Q: What does SCAN give for Pb<sub>2</sub>Cu<sub>5</sub>Hf<sub>8</sub> (Cmmm, orthorhombic)?
A: The average volume per atom is 19.1 Å³ per atom.

Q: What does r2SCAN give for GaIn<sub>3</sub>N<sub>4</sub> (P6<sub>3</sub>mc, hexagonal)?
A: The average volume per atom is 14.4 Å³ per atom.

Q: What does r2SCAN give for Ti<sub>2</sub>HfSc<sub>2</sub>C<sub>4</sub> (C2/m, monoclinic)?
A: The average volume per atom is 13.0 Å³ per atom.

Task: estimate the r2SCANh result for ThBi<sub>3</sub>Ge<sub>5</sub>BO<sub>18</sub> (P1, triclinic).
Answer: average volume per atom 14.1 Å³ per atom